Calculated properties

With DFT (PBEsol), we obtain for In2Ga2PAs3 (R3m, #160) a calculated energy separation between the highest filled and lowest empty states of 0.000 eV.
With HSE06 hybrid DFT, we obtain for In substituting for Si (site 2 of 2) in SiC (Cmc21) (under +2% of biaxial strain in the (11-20) plane, 25% In) a calculated energy separation between the highest filled and lowest empty states of 0.000 eV.
Calculations on the neutral sulfur vacancy in ordered SnS1.5Te0.5 (R-3m, #166) (periodic cell with 24 atoms) with PBE+D3(BJ) yield a calculated energy separation between the highest filled and lowest empty states of 0.000 eV.
With DFT (PBE), we obtain for copper-site mercury in chalcopyrite CuGaSe2 (1 out of 8) a calculated energy separation between the highest filled and lowest empty states of 0.000 eV.
With PBE+D3(BJ), we obtain for BiSb3Te6 (R3m) a calculated energy separation between the highest filled and lowest empty states of 0.040 eV.
Calculations on neutral molybdenum on the tellurium site in MoSeTe (P-6m2, #187) (periodic cell with 24 atoms) with DFT-LDA yield a calculated energy separation between the highest filled and lowest empty states of 0.000 eV.
With DFT (PBEsol), we obtain for sulfur-site antimony (site 2 of 3) in Mg7S6Se (Imm2, #44) (with 16.7% antimony) a calculated energy separation between the highest filled and lowest empty states of 0.000 eV.
Calculations on molybdenum-site vanadium in hexagonal MoSi2 (with 16.7% vanadium) with revPBE yield a calculated energy separation between the highest filled and lowest empty states of 0.000 eV.
With HSE06 hybrid DFT, we obtain for sulfur-site antimony (site 1 of 5) in HfSn2S5Se (P3m1, #156) (with 5% antimony) a calculated energy separation between the highest filled and lowest empty states of 0.000 eV.
With DFT (PBE), we obtain for ordered Sn0.75Ge0.25Te (R3m, #160) a calculated energy separation between the highest filled and lowest empty states of 0.152 eV.
Calculations on oxygen-site nitrogen (site 5 of 7) in SnP2O7 (P-1, #2) (1 out of 28) with HSE03 yield a calculated energy separation between the highest filled and lowest empty states of 2.844 eV, a total magnetization of the cell of 1 μB and a largest single-site spin moment (m_max) of 0.530 μB.
Calculations on sulfur-site arsenic (next to 3 Ti) in ordered Zr0.5Ti0.5S2 (P-3m1, #164) (25% As-doped, under +1% (0001) epitaxial strain) with PBE+D3(BJ) yield a calculated energy separation between the highest filled and lowest empty states of 0.000 eV.